Ba₃SiO [Imma, orthorhombic] by MACE-MPA-0+D3(BJ) (machine-learned potential) → ΔH_f -1.30 eV per atom
Sc₂HfCu [P4/mmm, tetragonal] by vdW-DF3-opt2 → ΔH_f -0.13 eV per atom
AuSiAs [R3m, rhombohedral] by WC (remark: doubtful: it includes the strain energy of another functional's geometry) → ΔH_f -0.01 eV per atom
PdAg₃ [Pm-3m, cubic] by r2SCAN+SOC → ΔH_f -0.07 eV per atom
Cd₄SSeTe₂ [Amm2, orthorhombic] by SCAN (remark: doubtful: it includes the strain energy of another functional's geometry) → ΔH_f -0.58 eV per atom
Ca₂HgO₃ [R-3m, rhombohedral] by hybrid DFT (HSE06) → ΔH_f -2.18 eV per atom
SrAs₂ [P2₁/m, monoclinic] by hybrid DFT (HSE06) → ΔH_f -0.84 eV per atom
CaCuZn₂ [R3m, rhombohedral] by PET-MAD-S 1.6 (machine-learned potential) → ΔH_f -0.23 eV per atom
Cr₃MoRu₂ [R-3m, rhombohedral] by revTPSS (remark: doubtful: it includes the strain energy of another functional's geometry) → ΔH_f 0.16 eV per atom
NbTiAl [Imma, orthorhombic] by MS-PBEl (remark: doubtful: it includes the strain energy of another functional's geometry) → ΔH_f -0.14 eV per atom
cesium iodate [Pmn2₁, orthorhombic] by DFT-PBEsol → ΔH_f -1.13 eV per atom; vs experimental value: CsIO3 (cubic, Pm-3m): formation enthalpy -547 kJ/mol
Cs₂SnCl₄Br₂ [C2/m, monoclinic] by DFT (r2SCAN) → ΔH_f -1.69 eV per atom
RuRh2Ag [P4/mmm] by SCAN → ΔH_f 0.13 eV per atom
CsMgAgSe₂ [Cmme, orthorhombic] by PET-OMat-S (machine-learned potential) → ΔH_f -0.98 eV per atom
Mg₃CdTe₂S₂ [Cmm2, orthorhombic] by DFT (LDA) → ΔH_f -0.97 eV per atom
Fe₃GaAl₂ [P4/mmm, tetragonal] by DFT (r2SCAN) (remark: doubtful: it relaxed to a cell whose proportions differ from the given one's by over 8%) → ΔH_f -0.09 eV per atom